Computed values

Crystal & Case & Functional & Remark & Result \\
\hline
loss of a C atom from CCC* to the Ru(10$\bar{1}$1) surface, leaving C2* + C* & - & optB88-vdW//rev-vdW-DF2 & not checked against measurements & reaction energy (each species adsorbed separately) -0.59 eV \\
clean Mo(110) surface & reaction PhPO3H2 → C6H6O3P* + H* (by O-H scission; PhPO3H2 = phenylphosphonic acid), 1.12 nm² cell & rev-vdW-DF2//r²SCAN+rVV10 & not checked against measurements & reaction energy (from the separated reactants to the adsorbed products) -5.56 eV \\